Computed values

CsNa2VSe4 [I-42m, tetragonal]; r2SCAN+rVV10; formation enthalpy -1.1 eV atom⁻¹
Sc2Co17C2 [C2/m, monoclinic]; r2SCAN; formation enthalpy 0.0 eV atom⁻¹
Y3Sc2Mg3 [Immm]; r2SCAN; formation enthalpy 0.0 eV atom⁻¹
Rb3LaSb2O8 [P-3m1, trigonal]; r2SCAN; formation enthalpy -2.0 eV atom⁻¹